Formula & Symmetry & Case & Functional & Remark & Result \\
\hline
monoclinic ZrO$_{2}$ & P2$_{1}$/c, monoclinic & complex formed by Si at the Zr position and an interstitial F atom, charge -1, atom: O with 1 Si at 1.60 Å and 2 Zr at 2.14 to 2.23 Å, 1.6 Å from the defect & HSE06 ΔSCF on r2SCAN geometries & such values missed their lab check & O 1s core-level shift relative to the same site in the perfect crystal 1.38 eV; O 1s core-level shift with respect to the site-averaged pristine bulk value 1.13 eV \\
Pt in place of one Si atom 3.0 Å below the Co/Si-terminated CoSi(100) surface & - & - & rev-vdW-DF2 & this method missed its lab check on pure metals & segregation energy ΔE$_{seg}$ referenced to a like site 4.4 Å beneath the surface (negative values favour this site) -0.07 eV \\